First-principles data

[PBEsol] H diffusion along the coincidence interface of Ru(0001) with N-terminated wurtzite AlN(000-1), matched at 4:3 surface cells, rotated by 30°, AlN strained by 0.5% and 0.5% (remark: the same calculation in r2SCAN missed its lab check; an idealized interface): segregation energy from its most stable site in bulk Ru (negative if bound) = 0.02 eV
[RPBE] S impurity at the hcp Ru (11-24)[1-100] symmetric tilt GB, 1.55 solute atoms per nm² (remark: the same calculation in r2SCAN missed its lab check): segregation energy from its most stable site in bulk Ru (negative if bound) (most stable site) = -2.22 eV
[r2SCAN] Hf diffusion along the coincidence interface of Ru(0001) with Ti-terminated TiN(111), matched at 16:13 surface cells, rotated by 13.9°, TiN strained by 0.3% and 0.3% (remark: this method missed its lab check; an idealized interface): segregation energy from its most stable site in bulk Ru (negative if bound) = -0.30 eV